* gas-phase reaction AlH3 → AlH2 + H: r2SCAN+rVV10//PBE0-D3(BJ) (remark: not checked against measurements) heat of reaction, ΔH, at 298 K 336.3 kJ/mol
* gas-phase reaction Al(iBu)3 + H2O → Al(iBu)2(OH) + isobutane: CCSD(T)//PBE0-D3(BJ) (remark: not checked against measurements) ΔrH(298 K) -146.2 kJ/mol
* the gas-phase oxidative addition PtCl2(CO)2 + CH4 → PtH(CH3)Cl2(CO)2: PBE0-D3(BJ)//ωB97X-D3(BJ) (remark: the same calculation in ωB97M-V missed its lab check on transition metals' reaction enthalpies) reaction enthalpy ΔH_r (298 K) 149.9 kJ/mol
* gas-phase reaction SiI3OCH3 → SiHI3 + HCHO: CCSD(T)//PBE0-D3(BJ) (remark: not checked against measurements) heat of reaction, ΔH, at 298 K 192.2 kJ/mol
* gas-phase reaction CH3CH2CH2CH2CH3 → CH3CH2CH2CHCH2 + H2: CCSD(T)//PBE0-D3(BJ) (remark: not checked against measurements) heat of reaction, ΔH, at 298 K 127.0 kJ/mol
* gas-phase reaction Zn(C2H5)F → Zn(C2H5) + F: rev-vdW-DF2//PBE0-D3(BJ) (remark: not checked against measurements) heat of reaction, ΔH, at 298 K 541.5 kJ/mol
* the gas-phase reaction Hf(CH3O)3Cp + cyclo[NHSiH2NHSiH2] → Hf(cyclo[NSiH2NHSiH2])(CH3O)3 + CpH, second reactant: a molecular model of a silazane ring of two Si; surface modeled: silicon nitride: r2SCAN-D4//ωB97X-D3(BJ) (remark: not checked against measurements; a structure keeps a stray imaginary mode) reaction enthalpy ΔH_r (298 K) 48.1 kJ/mol
* gas-phase reaction W(OEt)6 → W(OH)(OEt)5 + C2H4: r2SCAN-D4//PBE0-D3(BJ) (remark: not checked against measurements) ΔrH(298 K) 73.4 kJ/mol